Calculated properties

Calculations on polar orthorhombic (Pca21) Hf0.25Zr0.75O2 with Ce on 6.25% of the cation sites (fully relaxed (zero stress), one Zr23Hf7Ce2O64 SQS realization, single ferroelectric domain, Voigt axes 1 ∥ long lattice vector and 3 ∥ P counted from fluorite) with HSE06 hybrid DFT (remark: not checked against measurements) yield a piezoelectric constant e33 of -1.45 C/m², a piezoelectric constant e31 of -1.96 C/m², a piezoelectric constant e32 of -1.74 C/m², a piezoelectric constant e15 of -0.29 C/m² and a piezoelectric constant e24 of 0.61 C/m².
With PBE0-D3(BJ)//ωB97X-D3(BJ), we obtain for the gas-phase dissociative ionization e⁻ + Te(vinyl)Cl → Te(vinyl)⁺ + Cl + 2 e⁻ (remark: not checked against measurements) a thermochemical threshold energy at 0 K of 10.83 eV.
Calculations on the gas-phase dissociation CH2FCHF2⁻ (in loosely held pieces) → CH2FCHF⁻ (as loosely held pieces) + F (parent molecule: 1,1,2-trifluoroethane) with ωB97M-V//ωB97X-D3(BJ) (remark: not checked against measurements; the ion is at best metastable) yield a dissociation energy at 0 K of 2.49 eV.
Calculations on the loss of one H atom from adsorbed CH3NHC to the Rh(111) surface, leaving CH3NC* and H* with harmonic transition-state theory on optB88-vdW//rev-vdW-DF2 (remark: the same calculation in rev-vdW-DF2 missed its lab check on barriers) yield a log10 of the forward rate constant in s⁻¹ (200 °C) of 0.3, a log10 of the forward rate constant in s⁻¹ (300 °C) of 2.5, a log10 of the forward rate constant in s⁻¹ (400 °C) of 4.0 and a log10 of the backward rate constant in s⁻¹ (300 °C, per site at unit coverages) of 3.4.
With r2SCAN meta-GGA, we obtain for Ir_{Si} in β-Si3N4 (N↑ − N↓ equivalent to 1 μB at q = 0 and 2 μB at q = -1) (remark: the spin is unsure; such values missed their lab check) an emission width at 0 K (electron capture at charge 0) of 0.50 eV and an emission width at 0 K (hole capture at charge -1) of 0.49 eV.
Calculations on cyclo[CH2CH2CH2CH2CH2CH2]* on Si-terminated C54-TiSi2(111) with r2SCAN+rVV10//rev-vdW-DF2 (remark: the same calculation in rev-vdW-DF2 missed its lab check) yield an adsorption energy (negative if bound) of -0.43 eV and a formation energy (against CH4(g) and H2(g)) of 3.92 eV.
Calculations on the gas-phase dissociative electron attachment e⁻ + GaH(OEt) → GaH⁻ + OEt with PBE0-D3(BJ)//ωB97X-D3(BJ) (remark: not checked against measurements; a structure keeps a stray imaginary mode) yield a thermochemical threshold energy at 0 K of 2.03 eV.
With PBEsol on r2SCAN geometries, we obtain for the recoil ejection of Se from the surface of one-layer-thick 2D MoSe2 (momentum imparted along the outward normal to the topmost atom, Se, held to the surface by 3 Se-Mo bonds, 1.51 nm² surface cell at 0 K) (remark: not checked against measurements) a frozen-atom removal energy (to take neutral Se far away with every atom frozen) of 6.24 eV.
With PBE0-D3(BJ)//ωB97X-D3(BJ), we obtain for dissociative electron attachment to gas-phase In(OH) giving In⁻ + OH (remark: not checked against measurements; an atom's spin-orbit lowering may be too small) a thermochemical threshold energy at 0 K of 3.51 eV.
Calculations on the C_{i}–C_{i} pair in 4H-SiC (P63mc, No. 186) (4H polytype, charge +2, on the C site with 4 Si at 1.88 to 1.90 Å and the C site with 4 Si at 1.89 Å, atom: Si with 5 C at 1.79 to 1.98 Å and 2 Si at 2.63 Å, 1.8 Å from the defect) with HSE06 ΔSCF on r2SCAN geometries (remark: such values missed their lab check; the frozen core may make Si's shifts 10 to 20% too large) yield a core-level Si 2p binding-energy shift (relative to the same site in the perfect crystal) of 1.40 eV and a core-level Si 2p binding-energy shift (relative to the mean over Si's sites in the perfect crystal) of 1.42 eV.
Calculations on an In atom (neighbours O at 2.08, 2.10, 2.20, 2.20, 2.22 and 2.35 Å; nearest metal Ga at 3.05 Å; 2.58 Å from the defect) at interstitial H (charge +1; as a hydroxyl; nearest metals Zn at 2.3 Å, In at 2.6 Å, In at 2.7 Å, In at 2.9 Å and In at 2.9 Å) in a-In–Ga–Zn–O with cation ratio In:Ga:Zn = 2:1:1 with LAK ΔSCF on r2SCAN geometries (remark: not checked against measurements; a learned potential made the glass; without the cell's charged background, about 0.2 eV higher per unit of positive charge) yield a core-level In 3d binding-energy shift (relative to its element's mean in the defect-free film) of 0.09 eV.
With r2SCAN on HSE06 geometries, we obtain for C_{O} in monoclinic ZrO2 (P21/c, No. 14) (charge +1, spin 1/2, on the O site with 3 Zr at a mean 2.09 Å, about C1 symmetry, nucleus: Zr with 6 O at 2.05 to 2.30 Å and 1 C at 2.50 Å, 2.5 Å from the atom with the most spin) (remark: this charge is never the stable one; the isotropic part is numerically unsure by about 3 MHz; the isotropic part lacks core polarization; in a test radical the isotropic part was over 25% off the all-electron value) an isotropic ⁹¹Zr hyperfine coupling a of -52.5 MHz.
With r2SCAN+rVV10, we obtain for adsorbed SiBr4 on a fluorinated monoclinic HfO2 (-111) surface carrying 18.3 F atoms per nm² (associative (non-dissociative) adsorption at 0.76 nm⁻²) (remark: the surface is metastable, as it has a lower form) a deformation energy of the surface of 0.02 eV, a deformation energy of the adsorbate of 0.01 eV, an interaction energy of the deformed adsorbate and surface of -0.55 eV, a nonlocal dispersion term of the adsorption energy of -0.39 eV, a zero-point energy change on adsorption of 0.01 eV and a highest harmonic wavenumber of the adsorbate of 495 cm-1.
With HSE06 hybrid DFT, we obtain for wurtzite Zn0.67Mg0.33O with 4.17% Ca on the cation sublattice (zero stress, one Zn30Mg16Ca2O48 special quasirandom structure (SQS), single-domain) (remark: not checked against measurements) a piezoelectric constant e33 of 1.40 C/m², a piezoelectric constant e31 of -0.59 C/m², a piezoelectric constant e15 of -0.42 C/m² and a piezoelectric constant e31,f of a clamped film of -1.35 C/m².
Calculations on YRhGa (Pnma, No. 62) (geometry optimized at the r²SCAN level, axis convention b < a < c) with LAK yield a mean Fermi velocity of 4.57 ×10⁵ m/s.
With RPBE//rev-vdW-DF2, we obtain for CH4 adsorbed on Al/Rh-terminated RhAl(110) (remark: the same calculation in rev-vdW-DF2 missed its lab check) an adsorption energy (negative if bound) of 0.07 eV.